First-principles data

formula; system; functional; remark; result
gaseous Mo(OH)4; name: tetrahydroxomolybdenum; binary-encounter-Bethe (BEB) theory on Hartree-Fock orbitals with an ωB97M-V threshold; "not checked against measurements; Hartree-Fock's electronic state may differ from DFT's"; "total ionisation cross section σ_ion for 70 eV electrons 10.8 Å²; total ionisation cross section σ_ion for 100 eV electrons 11.1 Å²; total ionisation cross section σ_ion for 200 eV electrons 9.64 Å²; total ionisation cross section σ_ion for 500 eV electrons 6.06 Å²; total ionisation cross section σ_ion for 1000 eV electrons 3.78 Å²"
Cu2O(100) model of the Cu native oxide, with 5.6 bridging OH sites per nm²; "reaction C3H9OSi* + H2 → C3H10OSi + H* at a full inhibitor layer of (dimethylamino)trimethylsilane (bound by SiMe3(NMe2) + H* → SiC3H9* + C2H7N; 2.8 per nm²), 1.43 nm² periodic slab model"; optB88-vdW//r2SCAN+rVV10; "r2SCAN+rVV10 missed its lab check on layers' densities and losses; a higher saddle may lie on the way"; "E_TS relative to the separated reactants 0.91 eV; highest barrier measured from an on-path minimum 0.63 eV"
amorphous mixed oxide of indium, gallium and zinc in the atomic proportions 1:2:1; "metal with a share of the trapped electrons at interstitial H (charge -1; with two electrons trapped on metals)"; HSE06 ΔSCF on r2SCAN geometries; "not checked against measurements; a learned potential made the glass; without the cell's charged background, about 0.2 eV higher per unit of positive charge; some sites may ionize in a larger cell; most sites include a lasting rearrangement of the glass; most sites are probably less stable than at charge +1"; "Ga 2p core-level shift (CLS) averaged over 8 Ga sites and referenced to the mean Ga binding energy in the defect-free film -0.60 eV; min. ΔBE(Ga 2p) (8 Ga sites, vs. mean Ga BE of the defect-free film) -1.16 eV; maximum ΔE_B(Ga 2p) over 8 Ga-occupied sites, referenced to the mean for Ga in the defect-free film -0.09 eV; In 3d core-level shift (CLS) averaged over 14 In sites and referenced to the mean In binding energy in the defect-free film -0.52 eV; min. ΔBE(In 3d) (14 In sites, vs. mean In BE of the defect-free film) -1.04 eV; maximum ΔE_B(In 3d) over 14 In-occupied sites, referenced to the mean for In in the defect-free film 0.05 eV"
Hf0.5Zr0.5O2:Yb (Pca2₁, 12.5% cation-site substitution, 3.12% of O sites vacant for charge balance); σ = 0, Hf14Zr14Yb4O62 SQS (one configuration), monodomain, direction 1 = longest axis, direction 3 = +P defined from the fluorite structure; DFT-LDA; "not checked against measurements; functionals disagree widely"; "piezoelectric strain coefficient d33 -1.8 pm/V; d33,f piezo coefficient of a clamped thin film (c-axis direction) -1.65 pm/V"